DFT results

Q: What does DFT-r2SCAN give for HfSc (No. 166)?
A: The DOS at the Fermi level is 1.02 per eV per atom.

Task: estimate the r2SCAN+rVV10 result for C₁₄H₁₃BrClN₃O₃ (No. 2).
Answer: E(VB) − E(VB−1) 0.10 eV

Q: What does DFT-r2SCAN give for Co₈Mn₃Si₅ (No. 221)?
A: The calculated width of the forbidden gap in the insulating spin sub-band is 1.37 eV.

Task: estimate the r2SCAN shifted to the HSE06 gap result for Nd2O2S (P-3m1) (remark: 4f levels left out).
Answer: lowest photon energy with direct absorption coefficient α_dir ≥ 1 μm⁻¹ 4.75 eV, calculated optical absorption onset relative to E_g 0.82 eV, lowest photon energy with direct absorption coefficient α_dir ≥ 10 μm⁻¹ 5.11 eV, direct-transition absorption coefficient α(589 nm) 0.00 per μm and ideal solar cell efficiency for a 0.5 μm thick absorber with direct absorption only 0.0 %